Calculated properties

With LDA, we obtain for orthorhombic Y3Au4Si4 (Immm) a N(E) within ~0.4 eV of EF of 0.381 states/eV per atom. With HISS, we obtain for the Ag_Cu^× defect in tetragonal Pd3AgCu2 (P4/mmm) (24-atom simulation cell) a N(E) within ~0.4 eV of EF of 0.228 states/eV per atom. Calculations on the N_O defect (site 2 of 6) in orthorhombic MoW2O8 (Amm2) (12.5% N substitution) with HSE yield a N(E) within ~0.4 eV of EF of 0.102 states/eV per atom. Calculations on Pb substituting for Ag in Sc2IrAg (P4/mmm) (1 in 8) with HSE12s yield a N(E) within ~0.4 eV of EF of 0.437 states/eV per atom. With HSE, we obtain for the Cu_Au^× defect in tetragonal PtAu2Cu4 (I4/mmm) (28-atom simulation cell) a N(E) within ~0.4 eV of EF of 0.238 states/eV per atom. With GGA-PBEsol, we obtain for triclinic Y4SeS4 (P-1) a N(E) within ~0.4 eV of EF of 0.343 states/eV per atom. With GGA-PBEsol, we obtain for the F_O defect (site 3 of 4) in orthorhombic V2TiMoO8 (Cmm2) (sublattice concentration 1/16) a N(E) within ~0.4 eV of EF of 0.516 states/eV per atom, a spin polarization near the Fermi level of 32.46 %, a net spin magnetisation per cell of 7.545 μ_B and a max. atomic spin moment ms of 1.153 μ_B. With HSEsol, we obtain for triclinic W4MoGe5Si5 (P1) a N(E) within ~0.4 eV of EF of 0.098 states/eV per atom. With r2SCAN+SOC, we obtain for the Pd_Au^× defect (next to 4 Au and 8 Pd) in orthorhombic Pd3Au4 (Immm) (35-atom simulation cell) a N(E) within ~0.4 eV of EF of 0.737 states/eV per atom. With r²SCAN, we obtain for rhombohedral TiVWFe9 (R3m) (remark: doubtful) a N(E) within ~0.4 eV of EF of 0.946 states/eV per atom, a spin polarization near the Fermi level of -77.35 % and a max. atomic spin moment ms of 2.160 μ_B. Calculations on rhombohedral calcium subnitride (Ca2N) (R-3m) with SOGGA yield a N(E) within ~0.4 eV of EF of 0.310 states/eV per atom. With optPBE-vdW, we obtain for orthorhombic Mn6Co5Ge (Cmmm) a N(E) within ~0.4 eV of EF of 0.729 states/eV per atom, a spin polarization near the Fermi level of 52.78 % and a max. atomic spin moment ms of 2.882 μ_B.